Calculated properties

formula & space group & functional & lowest optical phonon at the zone centre (negative if imaginary) [cm⁻¹] \\
\hline
AuSn₂Sb & R3m & PET-OMAD-S (machine-learned potential) & 68.41 \\